Calculated properties

According to transition-state theory on r2SCAN+rVV10, bis(ethylcyclopentadienyl)ruthenium adsorbed on a full inhibitor layer of methanesulfonic acid (bound by MeSO3H + OH* → CH3SO3* + H2O; 0.7 per nm²) on SiOCH, modeled as methylated amorphous SiO2 with 2.8 Si-CH3 and 1.4 OH per nm² (in-plane cell area 1.45 nm²) (remark: not checked against measurements; one patch of a glass that a learned potential made; the slab may have a lower form; with estimated vibrations) has a Arrhenius activation energy of molecular desorption (250 °C) of 0.54 eV, a log10 of the prefactor of molecular desorption in s⁻¹ (250 °C) of 18.2, a log10 of the rate constant of molecular desorption in s⁻¹ (150 °C) of 11.7 and a log10 of the rate constant of molecular desorption in s⁻¹ (250 °C) of 13.0.